Compound & Case & Theory & Remark & Result \\
\hline
gaseous Ru(allyl)I(CO) & name: (allyl)(carbonyl)iodoruthenium & B2GP-PLYP-D3(BJ)//ωB97X-D3(BJ) & not checked against measurements & vertical IE 8.42 eV; adiabatic ionization potential 8.11 eV; adiabatic electron affinity 1.81 eV \\
gaseous NbO(OH) & name: hydroxooxoniobium & PBE0-D3(BJ)//ωB97X-D3(BJ) & not checked against measurements & vertical IE 7.52 eV; adiabatic ionization potential 7.35 eV; EA_v 0.85 eV \\
gaseous HfCl4(PH3) & name: tetrachloro(phosphine)hafnium & ωB97M-V//ωB97X-D3(BJ) & not checked against measurements & vertical IE 10.55 eV; adiabatic ionization potential 9.72 eV; EA_v 0.64 eV; adiabatic electron affinity 1.08 eV; E(neutral) − E(anion) at the anion's equilibrium geometry 1.85 eV \\
gaseous SiHMe(OEt) & name: ethoxohydrido(methyl)silicon & ωB97M-V//ωB97X-D3(BJ) & not checked against measurements & vertical IE 7.37 eV; adiabatic ionization potential 6.22 eV; EA_v 0.41 eV; adiabatic electron affinity 1.14 eV; E(neutral) − E(anion) at the anion's equilibrium geometry 1.84 eV \\
gaseous Sn(vinyl) & name: vinyltin & r2SCAN-D4//ωB97X-D3(BJ) & not checked against measurements & vertical IE 6.85 eV; adiabatic ionization potential 6.81 eV; EA_v 1.17 eV; adiabatic electron affinity 1.23 eV; E(neutral) − E(anion) at the anion's equilibrium geometry 1.23 eV \\
gaseous HCl & name: hydrogen chloride & B2GP-PLYP-D3(BJ)//ωB97X-D3(BJ) & - & vertical IE 12.62 eV \\
gaseous LaCl3(AsH3) & name: (arsine)trichlorolanthanum & CCSD(T)//ωB97X-D3(BJ) & not checked against measurements & vertical IE 10.85 eV; adiabatic ionization potential 9.27 eV; EA_v 0.60 eV; adiabatic electron affinity 1.13 eV; E(neutral) − E(anion) at the anion's equilibrium geometry 1.44 eV \\
gaseous TaCl4(dmae) & name: tetrachloro(2-dimethylaminoethoxo)tantalum & r2SCAN-D4//ωB97X-D3(BJ) & not checked against measurements & vertical IE 9.47 eV; adiabatic ionization potential 9.14 eV; EA_v 1.36 eV; adiabatic electron affinity 1.69 eV; E(neutral) − E(anion) at the anion's equilibrium geometry 1.93 eV \\
gaseous Ga(GeH3)Cl2 & name: dichloro(germyl)gallium & B2GP-PLYP-D3(BJ)//ωB97X-D3(BJ) & not checked against measurements & vertical IE 10.39 eV; adiabatic ionization potential 9.58 eV; EA_v 0.30 eV; adiabatic electron affinity 1.48 eV; E(neutral) − E(anion) at the anion's equilibrium geometry 2.55 eV \\
gaseous PH2Ph & name: phenylphosphine & CCSD(T)//ωB97X-D3(BJ) & not checked against measurements & vertical IE 9.37 eV; adiabatic ionization potential 8.38 eV \\
gaseous TiCl3I & name: trichloroiodotitanium & r2SCAN-D4//ωB97X-D3(BJ) & - & vertical IE 9.93 eV \\
gaseous InMe(NH2) & name: amido(methyl)indium & B2GP-PLYP-D3(BJ)//ωB97X-D3(BJ) & not checked against measurements & vertical IE 7.30 eV; adiabatic ionization potential 6.20 eV; EA_v 1.04 eV \\
gaseous ZnEt2(OMe2) & name: (dimethyl ether)diethylzinc & PBE0-D3(BJ)//ωB97X-D3(BJ) & not checked against measurements & vertical IE 7.84 eV; adiabatic ionization potential 7.16 eV \\
gaseous Ru(CO)4(PMe3) & name: tetracarbonyl(trimethylphosphine)ruthenium & r2SCAN-D4//ωB97X-D3(BJ) & not checked against measurements & vertical IE 7.73 eV; adiabatic ionization potential 6.84 eV \\
gaseous FeI(CO)2 & name: dicarbonyliodoiron & PBE0-D3(BJ)//ωB97X-D3(BJ) & not checked against measurements & vertical IE 8.16 eV; adiabatic ionization potential 7.82 eV; adiabatic electron affinity 2.17 eV \\
gaseous In(tBu)2 & name: bis(tert-butyl)indium & B2GP-PLYP-D3(BJ)//ωB97X-D3(BJ) & not checked against measurements & vertical IE 6.16 eV; adiabatic ionization potential 5.43 eV; EA_v 0.98 eV; adiabatic electron affinity 1.41 eV; E(neutral) − E(anion) at the anion's equilibrium geometry 1.62 eV \\
gaseous MoCp2Me & name: bis(cyclopentadienyl)(methyl)molybdenum & r2SCAN-D4//ωB97X-D3(BJ) & not checked against measurements & vertical IE 5.86 eV; EA_v 0.44 eV; adiabatic electron affinity 0.69 eV; E(neutral) − E(anion) at the anion's equilibrium geometry 0.80 eV \\
gaseous Se(SMe)2 & name: bis(methanethiolato)selenium & PBE0-D3(BJ)//ωB97X-D3(BJ) & not checked against measurements & vertical IE 8.40 eV; adiabatic ionization potential 7.89 eV; adiabatic electron affinity 0.83 eV; E(neutral) − E(anion) at the anion's equilibrium geometry 2.06 eV \\
gaseous Ta(CH2Ph)Cl4 & name: (benzyl)tetrachlorotantalum & ωB97M-V//ωB97X-D3(BJ) & not checked against measurements & vertical IE 8.89 eV; adiabatic ionization potential 8.23 eV; EA_v 2.07 eV; adiabatic electron affinity 2.37 eV; E(neutral) − E(anion) at the anion's equilibrium geometry 2.59 eV \\
gaseous ZrCl(OMe)2 & name: chlorodimethoxozirconium & r2SCAN-D4//ωB97X-D3(BJ) & not checked against measurements & vertical IE 6.67 eV; adiabatic ionization potential 6.43 eV; EA_v 0.34 eV; adiabatic electron affinity 0.42 eV; E(neutral) − E(anion) at the anion's equilibrium geometry 0.43 eV \\
gaseous Si(NMe2)(OH) & name: (dimethylamido)(hydroxo)silicon & ωB97M-V//ωB97X-D3(BJ) & not checked against measurements & vertical IE 8.80 eV; adiabatic ionization potential 8.31 eV \\
gaseous Nb(O)H3 & name: trihydridooxoniobium & ωB97M-V//ωB97X-D3(BJ) & not checked against measurements & vertical IE 11.73 eV; adiabatic IE with rearrangement upon ionization 8.32 eV; EA_v 1.16 eV; adiabatic electron affinity 1.62 eV; E(neutral) − E(anion) at the anion's equilibrium geometry 1.93 eV \\
gaseous HfCl3(NHtBu) & name: (tert-butylamido)trichlorohafnium & PBE0-D3(BJ)//ωB97X-D3(BJ) & not checked against measurements & vertical IE 9.12 eV; adiabatic ionization potential 8.62 eV; EA_v 0.17 eV; adiabatic electron affinity 0.57 eV; E(neutral) − E(anion) at the anion's equilibrium geometry 1.72 eV \\
gaseous Cu(PMe3) & name: (trimethylphosphine)copper & B2GP-PLYP-D3(BJ)//ωB97X-D3(BJ) & not checked against measurements & vertical IE 5.18 eV; adiabatic ionization potential 5.08 eV; adiabatic electron affinity (AEA) with the anion as a loose complex of fragments 0.44 eV; E(neutral) − E(anion) at the optimised anion geometry (weakly bound fragments) 1.27 eV \\
gaseous TiF2(NH3) & name: amminedifluorotitanium & ωB97M-V//ωB97X-D3(BJ) & not checked against measurements & vertical IE 6.68 eV; adiabatic ionization potential 6.44 eV \\
gaseous SeS & name: selenium monosulfide & ωB97M-V//ωB97X-D3(BJ) & not checked against measurements & vertical IE 9.19 eV; adiabatic ionization potential 9.10 eV; EA_v 1.67 eV; E(neutral) − E(anion) at the anion's equilibrium geometry 1.97 eV \\
gaseous RhCp(CO)(OH2) & name: aqua(carbonyl)(cyclopentadienyl)rhodium & r2SCAN-D4//ωB97X-D3(BJ) & not checked against measurements & vertical IE 6.48 eV; adiabatic ionization potential 6.29 eV; EA_v 0.36 eV; adiabatic electron affinity (AEA) with the anion as a loose complex of fragments 1.33 eV \\
gaseous SiMe(OEt)2 & name: diethoxo(methyl)silicon & B2GP-PLYP-D3(BJ)//ωB97X-D3(BJ) & not checked against measurements & vertical IE 7.21 eV; adiabatic ionization potential 5.68 eV; EA_v 0.36 eV; adiabatic electron affinity 1.06 eV; E(neutral) − E(anion) at the anion's equilibrium geometry 1.85 eV \\
gaseous GaH2Et & name: ethyldihydridogallium & CCSD(T)//ωB97X-D3(BJ) & - & vertical IE 9.87 eV \\
gaseous Ru(CO)3(PF3) & name: tricarbonyl(trifluorophosphine)ruthenium & PBE0-D3(BJ)//ωB97X-D3(BJ) & not checked against measurements & vertical IE 8.41 eV; adiabatic ionization potential 7.48 eV; EA_v 1.65 eV; adiabatic electron affinity 2.16 eV; E(neutral) − E(anion) at the anion's equilibrium geometry 2.75 eV \\
gaseous GeH2(NCMe) & name: (acetonitrile)dihydridogermanium & PBE0-D3(BJ)//ωB97X-D3(BJ) & not checked against measurements & vertical IE 7.64 eV; adiabatic ionization potential 7.01 eV; adiabatic electron affinity (AEA) with the anion as a loose complex of fragments 0.90 eV; E(neutral) − E(anion) at the optimised anion geometry (weakly bound fragments) 1.64 eV \\
gaseous PMe2 & name: dimethylphosphorus & B2GP-PLYP-D3(BJ)//ωB97X-D3(BJ) & not checked against measurements & vertical IE 8.13 eV; adiabatic ionization potential 7.92 eV; EA_v 0.42 eV; adiabatic electron affinity 0.51 eV; E(neutral) − E(anion) at the anion's equilibrium geometry 0.53 eV \\